Formula & Symmetry & System & Functional & Remark & Result \\
\hline
CpH adsorbed on Al/Ir-terminated IrAl(110) & - & - & RPBE//rev-vdW-DF2 & the same calculation in rev-vdW-DF2 missed its lab check on binding energies & ΔG$_{ads}$ (harmonic approximation, 200 °C, 10 Pa) 0.60 eV; ΔG$_{ads}$ (harmonic approximation, 300 °C, 10 Pa) 0.89 eV; ΔG$_{ads}$ (harmonic approximation, 400 °C, 10 Pa) 1.18 eV \\
InN(0001) surface with spectator H adatoms away from the reaction site & - & reaction H2(g) + CH3* → H* + CH4(g) (exchange with a surface group; the molecule's H atom bonds to the surface group's C atom, and the rest of the molecule stays on the surface) at a surface In atom, 3/4 ML H, with an H-terminated In neighbour, 1.30 nm² supercell & RPBE//r2SCAN+rVV10 & not checked against measurements & activation barrier from the adsorbed state 1.06 eV; transition state energy with respect to the isolated reactants 1.09 eV; activation energy of the reverse reaction starting from the adsorbed products 1.39 eV; overall barrier height, largest energy difference between any state and a later, higher one, counting desorption 1.09 eV \\
Ru(0001) with a quarter monolayer of atomic oxygen adsorbed at hcp hollows in a (2×2) arrangement & - & Mo atom (bonded to 6 F, and to O of the surface) of intact adsorbed MoF6, 0.99 nm⁻² coverage & RPBE ΔSCF on r2SCAN+rVV10 geometries & its lab check passed, but had no case like this; partly dissociated, with a bond stretched by over 18%; its calibration, in a metal, may not carry over; less sure for a transition metal in a compound & BE(Mo 3d5/2) relative to the Fermi edge with single-line experimental calibration 230.62 eV \\
diamond cubic silicon & Fd$\bar{3}$m & Rh$_\text{i}$ center, global-minimum configuration found for each charge state & HSE06 & - & lowest principal elastic dipole moment at charge -1 and E$_{F}$ = E$_{v}$ (positive sign: defect expands the lattice) 2.4 eV; elastic dipole P$_{mid}$ (intermediate eigenvalue, positive for outward expansion of the crystal), charge -1, E$_{F}$ = VBM 3.6 eV; highest elastic dipole principal value for the defect with charge -1, Fermi level at the top of the valence band (expansion positive) 3.6 eV \\
hydroxylated alpha-Al$_{2}$O$_{3}$ (0001) carrying 15.3 × 10¹⁴ bridging OH/cm² & - & band of the bend of OH bonded to two Al (the 2nd highest in wavenumber of 3 such; 2 modes per cell) at the reacting site before the step O-H* + SiMe2(NMe2)2 → O-SiMe2(NMe2)* + HNMe2, A$_{cell}$ = 1.4 nm² & r2SCAN+rVV10 & not checked against measurements; less sure, as it couples to atoms that were held & infrared intensity per cell for polarization perpendicular to the surface 4.6 km/mol \\
alpha-arsenic selenide & - & Zn$_\text{As}$ center, 4e Wyckoff site, 3 Se neighbours, mean distance 2.42 Å & r2SCAN+rVV10 with HSE06 band edges & a further charge may be stable; this method missed its lab check & q$_{min}$ (lowest stable charge state) -1 e \\
atomic F adsorbed on hydroxylated rutile SnO2(110), with 4.7 terminal OH and 4.7 bridging OH per nm² & - & coverage 0.78 per nm², reacted: HF (with H from the surface, unbound) & HSE06-D3//r2SCAN+rVV10 & not checked against measurements; depends on the slab's thickness; other products may be lower & reactive adsorption energy relative to the gas-phase molecule (negative = exothermic) -1.19 eV \\
clean (110) surface of molybdenum & - & Mo(CO)6 adsorbed on a full inhibitor layer of benzenethiol (bound by PhSH → C6H5* + S* + ½ H2; 2.0 per nm²), slab cell with a surface area of 1.54 nm² & r2SCAN+rVV10 & - & shortest O–H distance between the molecule and an inhibitor (O in the molecule, H in the inhibitor) 2.35 angstrom; elevation of the precursor's Mo above the highest non-hydrogen atom of the undisturbed layer 3.6 angstrom; adsorbate net charge from Bader analysis -0.05 e \\
the reaction TaF5(g) + 5 AlI3(g) → Ta(s) + 5 AlFI2(g) + 5/2 I2(g) & - & - & CCSD(T) with measured sublimation enthalpies & - & ΔH$_{rxn}$(298 K) 3.95 eV \\
the reaction Mo(NH3)Br2* → MoBr2* + NH3* on Mo/N-terminated β-Mo2N(001) & - & - & harmonic transition-state theory on optB88-vdW//rev-vdW-DF2 & the same calculation in rev-vdW-DF2 missed its lab check on barriers & 200 °C forward rate constant, log10(k/s⁻¹) 3.8; 300 °C forward rate constant, log10(k/s⁻¹) 5.5; 400 °C forward rate constant, log10(k/s⁻¹) 6.7 \\
clean (110) surface of tungsten & - & reaction MoO2Cl2 → MoO2Cl* + Cl* at a full inhibitor layer of butanethiol (bound by BuSH → C4H9* + S* + ½ H2; 2.7 per nm²), slab cell with a surface area of 1.48 nm² & rev-vdW-DF2//r2SCAN+rVV10 & not checked against measurements; the inhibitors move aside, over an unknown barrier; the top may be a constrained point on the way into the layer & TS energy relative to separated reactants 0.04 eV \\
gaseous AsN⁺ & - & doublet, cation of: arsenic mononitride & ωB97X-D3(BJ) & - & distance between the arsenic and nitrogen atoms 1.674 angstrom \\
amorphous-phase In$_{2}$O$_{3}$ & - & In atom (bonded to 6 O at 2.04 to 2.39 Å), quenched sample no. 1, free of defects & r2SCAN with semicore states & such values missed their lab check, which had only other elements; a learned potential made the glass; the sign means little, as η is near 1 & indium-115 quadrupolar coupling C_Q 285 MHz \\
gaseous BCl(OH)2 & - & name: chlorodihydroxyborane & PBE0-D3(BJ)//ωB97X-D3(BJ) & not checked against measurements & VIE 11.89 eV; ionization energy (adiabatic) 11.33 eV \\
CuAu-type In$_{0.5}$Ga$_{0.5}$As & - & Ga$_\text{As}$ center, total spin moment of 0 μB in the 0 charge state and 1 μB in the -1 charge state & DD-r2SCAN & such values missed their lab check & E(q = 0, R$_{eq}$ of q = -1) − E(q = 0, R$_{eq}$ of q = 0) 0.18 eV; Huang–Rhys factor in charge state 0, starting from the geometry of charge state -1 18; effective phonon frequency ħΩ for charge state 0 in the 0/-1 configuration coordinate diagram 9 meV; E(q = -1, R$_{eq}$ of q = 0) − E(q = -1, R$_{eq}$ of q = -1) 0.23 eV; Huang–Rhys factor in charge state -1, starting from the geometry of charge state 0 21; effective phonon frequency ħΩ for charge state -1 in the 0/-1 configuration coordinate diagram 10 meV \\
tetragonal-phase MoSi$_{2}$(110) / TiN(111) (Ti-terminated) coincidence interface containing interstitial F & - & one solute atom per 0.71 nm², with TiN strained 0.9% and 0.6% to fit a 4:9 surface-cell match at 0.1° rotation & PBEsol & not checked against measurements; an idealized interface, with no sites tried inside the TiN & lowest segregation energy relative to an interstitial site in bulk MoSi$_{2}$ (negative = favored) -4.21 eV \\